{"formula": "CuSeY2(100)", "sg": "Cmcm", "case": "slab thickness = 15.4 Å", "xc": "vdW-DF3-opt1", "remark": "doubtful: it includes the strain energy of another functional's geometry", "surface formation energy [J m-2]": 1.37}
{"formula": "Al6As5Sb", "sg": "Pm", "case": "neutral Sb antisite on the As site (site 5 of 5), 24-atom host supercell", "xc": "r²SCAN", "calculated widest band gap in the vicinity of the Fermi level [eV]": 1.156, "calculated HOMO-LUMO energy gap ΔEHL [eV]": 1.156}
{"formula": "Cr7Se8", "sg": "C2/m", "case": "neutral N interstitial, 30-atom cell", "xc": "mBEEF", "DOS near EF (about ±0.4 eV) [states/eV per atom]": 0.404, "spin polarization near the Fermi level [%]": 9.20, "total magnetic moment per cell [μ_B]": 7.99, "maximum site-projected spin moment [μ_B]": 3.628}
{"formula": "Ag2In4LaPd(10-10)", "sg": "R-3m", "case": "slab thickness = 6.7 Å", "xc": "vdW-DF3-opt1", "work function [eV]": 4.13}
{"formula": "OTa", "sg": "Pm-3m", "xc": "LDA", "DOS near EF (about ±0.2 eV) [states/eV per atom]": 0.316}
{"formula": "Cd2CuInS4(100)", "sg": "I-42m", "case": "slab thickness = 14.1 Å", "xc": "PBEsol+D3", "calculated Eg (direct) [eV]": 0.853}
{"formula": "Al3Co4Ge", "sg": "Pmmm", "case": "Mn substitutional on Co (next to 8 Al), 1 in every 16 substituted", "xc": "PBEsol", "DOS near EF (about ±0.4 eV) [states/eV per atom]": 0.568, "spin polarization near the Fermi level [%]": 13.40, "total magnetic moment per cell [μ_B]": 3.215, "maximum site-projected spin moment [μ_B]": 0.388}
{"formula": "CoCrP", "sg": "Pnma", "xc": "PBEsol", "net spin moment [μB/atom]": 0.44}
{"formula": "Cu2GeS2Se", "sg": "Imm2", "case": "Zn substitutional on Cu, 1 in every 10 substituted", "xc": "PBEsol", "energy of substitution [eV]": -0.19}
{"formula": "Cd3Mg2S4Te(11-20)", "sg": "R3m", "case": "slab thickness = 4.2 Å", "xc": "HSE06", "calculated Eg (direct) [eV]": 3.281}
{"formula": "CoCrMgS4", "sg": "Imma", "case": "vanadium substitutional on Cr, 1 in every 4 substituted", "xc": "r²SCAN+rVV10", "calculated widest band gap in the vicinity of the Fermi level [eV]": 0.604, "calculated HOMO-LUMO energy gap ΔEHL [eV]": 0.604}
{"formula": "BiCl6Li2Rb", "sg": "R-3", "case": "Sb substitutional on Bi, 1 in every 4 substituted", "xc": "HSE06", "unit-cell parameter a [angstrom]": 6.654, "c [angstrom]": 23.74, "mean dopant–neighbour distance over the 6 closest atoms [angstrom]": 2.660, "change in average atomic volume [%]": -0.527}
{"formula": "GeLaRh", "sg": "I41md", "xc": "PET-OMAD-S (machine-learned potential)", "remark": "doubtful: it relaxed to a cell whose proportions differ from the given one's by over 8%", "average volume per atom [A^3/atom]": 21.8}
{"formula": "Zr2PtPdCu2In2", "sg": "P-4m2", "xc": "HSE06", "DOS near EF (about ±0.4 eV) [states/eV per atom]": 0.303}
{"formula": "Al4Cu(11-20)", "sg": "R-3m", "case": "slab thickness = 11.2 Å", "xc": "HSE06", "work function [eV]": 4.22}
{"formula": "GeNi3PdSi(11-20)", "sg": "P3m1", "case": "slab thickness = 7.9 Å", "xc": "r²SCAN+rVV10", "remark": "doubtful: it includes the strain energy of another functional's geometry", "surface formation energy [J m-2]": 1.82}